First-principles data

1. a free-standing (101) film of 8 cation layers cut from polar orthorhombic (Pca21) Hf0.5Zr0.5O2, polar axis c, Hf and Zr in alternate planes, with 1 × (O replaced by N on the positive face and H⁺ added on the negative face) per 37 Å² cell: HSE06 on r2SCAN+rVV10 geometries (remark: not checked against measurements; the bare film is only metastable) energy change from the bare film (per pair of charges put on the faces, taking up NH3 and giving off H2O, negative if favorable) 0.203 eV
2. t-HfO2 (112) slab in vacuum (P42/nmc, 8 cation layers), indexed on a 3.6 × 3.6 × 5.2 Å cell, with 1 HF taken up on each face per 36 Å² cell: HSE06 on r2SCAN+rVV10 geometries (remark: not checked against measurements; the bare film is only metastable; it may have no barrier to the lower form; only metastable) energy change from the bare film (per HF taken up, negative if favorable) -3.091 eV
3. unsupported (100) nanosheet comprising 6 cationic layers of orthorhombic Pca21-ZrO2, polar axis c, with 2 HCl taken up on each face per 26 Å² cell: PBEsol on r2SCAN+rVV10 geometries (remark: not checked against measurements; the bare film is only metastable) energy change from the bare film (per HCl taken up, negative if favorable) -1.268 eV
4. free-standing wurtzite (P6_3mc) ZnO(0001) slab with 6 cation layers, 2×2 cell, with 1 × (OH⁻ added on the positive face and H⁺ added on the negative face) per 36 Å² cell: r2SCAN+rVV10 (remark: not checked against measurements; unsure, as the film's gap is nearly or fully closed in r2SCAN+rVV10; includes the effect of the field from its faces' net charge; the bare film is only metastable) energy change from the bare film (per pair of charges put on the faces, taking up H2O, negative if favorable) -3.634 eV
5. a free-standing (001) film of 6 cation layers cut from θ (C2/m) Al2O3, indexed on a 11.8 × 2.9 × 5.6 Å cell, 2×1 cell, with 1 × (3 O replaced by 2 N) on each face per 34 Å² cell: r2SCAN+rVV10 (remark: not checked against measurements) energy change from the bare film (per 3 O replaced by 2 N, taking up NH3 and giving off H2O, negative if favorable) 5.554 eV, change in ionisation energy from the bare film (from the bulk band edge, mean of both faces) -2.28 eV
6. free-standing wurtzite (P6_3mc) AlN(0001) slab with 6 cation layers, 2×2 cell, with 2 × (F⁻ added on the positive face and H⁺ added on the negative face) per 33 Å² cell: r2SCAN on r2SCAN+rVV10 geometries (remark: not checked against measurements; includes the effect of the field from its faces' net charge; the bare film is only metastable) energy change from the bare film (per pair of charges put on the faces, taking up HF, negative if favorable) -6.329 eV